compound; space group; system; functional; remark; result; lab value
hexagonal Al6Cu3Sr2; P-62m; (10-10) surface plane, thickness t = 20.1 Å; r2SCAN meta-GGA; -; surface energy γ 0.91 J/m2; -
orthorhombic NiY2BaO5; Immm; (100) surface plane, thickness t = 3.7 Å; DFT (PBEsol); not the ground state; ionization potential 3.56 eV; -
monoclinic Pd6Se7Cl; Pm; short dopant–dopant distance; HISS; doubtful: it includes the strain energy of another functional's geometry; pair interaction energy (negative = attractive) 0.115 eV; -
rutile-type ZrO2; P42/mnm; F substituting for O, 12.5% F; HSE06 hybrid DFT; -; "calculated widest band gap in the vicinity of the Fermi level 3.874 eV; calculated HOMO-LUMO energy gap ΔE_HL 0.794 eV; M_tot per cell 1 μ_B; highest spin moment of any atom 0.360 μ_B"; undoped ZrO2 (phase not stated): band gap 5.8 eV
orthorhombic Au3PdLa2Ge4; C222; Cd on the Au site (Cd_Au) (4-fold site), 1 out of 9; DFT (PBEsol); -; ΔE_sub 0.55 eV; -
monoclinic BiInO4; P2/c; neutral In antisite on the Bi site (In_Bi), 24-site supercell, all Δμ = 0 relative to the elemental phases; AM05; doubtful: it includes the strain energy of another functional's geometry; energy of formation 1.73 eV; -
trigonal Fe2Si3; P-3m1; -; TM; -; average DOS within approximately ±0.4 eV of the Fermi level 0.627 states/eV per atom; -
ScNbSi; P4/nmm; -; DFT-LDA; -; average DOS within approximately ±0.4 eV of the Fermi level 0.796 states/eV per atom; -